CoPt3 (Pm-3m)
functional: r2SCAN+rVV10, corrected for spin-orbit coupling
enthalpy of formation: -0.1 eV atom⁻¹

Cs2Sb (Pnma)
functional: HSE06 hybrid DFT
remark: it relaxed far from the starting structure
enthalpy of formation: -0.5 eV atom⁻¹

pyrite-type MnSe2 (Pa-3)
functional: r2SCAN+D4
enthalpy of formation: -0.7 eV atom⁻¹
lab value: formation enthalpy -180.5 kJ/mol (single crystal, 298.15 K, recalculated from 630-760 K with estimated heat capacity, emf)

Bi2Ge3O9 (P6_3/m)
functional: r2SCAN+rVV10, corrected for spin-orbit coupling
enthalpy of formation: -1.6 eV atom⁻¹

La3Si2 (P4/mbm)
functional: DFT-LDA
enthalpy of formation: -0.6 eV atom⁻¹

neodymium aluminum oxide perovskite (R-3c)
functional: r2SCANh
enthalpy of formation: -3.6 eV atom⁻¹
lab value: formation enthalpy -1794.1 kJ/mol (perovskite, 298 K)

anatase TiO2 (I41/amd)
functional: BLYP
enthalpy of formation: -3.2 eV atom⁻¹
lab value: formation enthalpy -939.7 kJ/mol, or -3.246 eV/atom (anatase, 298 K)

cadmium monoantimonide (Pbca)
functional: HSE06, corrected for spin-orbit coupling
enthalpy of formation: -0.1 eV atom⁻¹
lab value: formation enthalpy -15.1 kJ/mol (298 K)

magnesite (MgCO3) (R-3c)
functional: r2SCAN+rVV10
enthalpy of formation: -2.3 eV atom⁻¹
lab value: formation enthalpy -1096 kJ/mol (298 K)

phenacite-type trigermanium tetranitride
functional: HSE06 hybrid DFT
enthalpy of formation: -0.1 eV atom⁻¹
lab value: Ge3N4 (phase not stated): formation enthalpy -15.1 kcal/mol (298 K)

HoPt2 (Fd-3m)
functional: PET-OMat (a learned potential that was trained on PBE), at its own relaxed structure and not DFT's
enthalpy of formation: -1.1 eV atom⁻¹

monoclinic gallium sesquiselenide
functional: vdW-DF3-opt2
enthalpy of formation: -0.6 eV atom⁻¹
lab value: Ga2Se3 (cubic, F-43m): formation enthalpy -408.8 kJ/mol (298 K)

α-Ta2C (P-3m1), on the r2SCAN structure
functional: RPA
enthalpy of formation: -0.7 eV atom⁻¹
lab value: formation enthalpy -213.4 kJ/mol (hexagonal, 298 K)

Th3Si2 (P4/mbm)
functional: MACE-MPA-0 (a learned potential that was trained on PBE), at its own relaxed structure and not DFT's
enthalpy of formation: -0.7 eV atom⁻¹
lab value: formation enthalpy -279.6 kJ/mol (298 K)

CsLu7Se11 (Cmce)
functional: DFT (PBE)
enthalpy of formation: -1.8 eV atom⁻¹

C15 LaPt2 (Fd-3m)
functional: PET-MAD (a learned potential that was trained on r2SCAN), at its own relaxed structure and not DFT's
enthalpy of formation: -1.1 eV atom⁻¹